First-principles data

RbCoF3 (Pm-3m)
functional: r²SCAN+U
unit-cell parameter a: 4.123 Å
experiment: a = 4.116 Å (perovskite)